PBEsol predicts that ordered HgS0.8Te0.2 in R3m has a volume per atom of 27.0 A^3/atom.
PET-OMat-S (machine-learned potential) gives Sr4ZnAl in P4/mmm a bulk elastic modulus of 18 GPa.
PBEsol gives MgCd2WO6 in R3 (at 10 GPa) (remark: without LO-TO splitting) a highest optical phonon frequency at Γ of 849 1/cm.
PBEsol predicts that pyrite-type silica has a highest Gamma-point phonon wavenumber of the calculated cell of 805.5 1/cm.
M06-SX gives rubidium hydrosulfide (RbHS) in Cmcm (at 6 GPa) a calculated bandgap energy of 4.13 eV.
PBEsol gives Pd2Cu2InSn in I4mm a volume per atom of 16.3 A^3/atom.
HISS predicts that Cu2Ga2SeSTe2 in C2 has a bulk elastic modulus of 63 GPa.
HSE06 predicts that Ni4AgSb in C2/m has a volume per atom of 13.0 A^3/atom.
HSE06 gives Pt3Ni2In in P4/mmm (remark: doubtful: the run may have ended in a false, metastable or unconverged electronic or spin state) a density of states within about 0.2 eV of the Fermi energy of 0.263 states/eV per atom and a spin polarization around the Fermi energy of -29.74 %.
PET-OMat-S (machine-learned potential) predicts that TiRu2NiAl2 in Cmmm has a volume per atom of 13.5 A^3/atom.
r2SCAN predicts that LiLa2AuO2Se2 in P-4m2 (+1.6% biaxial strain in the (001) plane) has an E_strain of 4.016 meV/atom and a mean in-plane stress (negative in compression) of 2.032 GPa.
r2SCAN gives ZB indium phosphide (+3.6% shear strain between [110] and [001]) a calculated direct band gap of 0.891 eV. Experimentally, unstrained InP (cubic (-43m), F-43m) has a band gap of 1.35 eV.